First-principles data

At the a learned potential (on structures that it relaxed and DFT didn't) level, InNaO₂ (Fd3̄m, No. 227) (ion: Na, by: vacancy, directions: 1) shows an Em(V_Na) along the lowest-barrier path (MLIP) of 0.67 eV.